At the rev-vdW-DF2 level, SiN adsorbed on Rh(111) shows a shortest adsorbate-to-substrate N–Rh bond distance of 1.97 angstrom, a shortest adsorbate-to-substrate Si–Rh bond distance of 2.40 angstrom and an intramolecular N–Si bond length of the adsorbed species of 1.81 angstrom.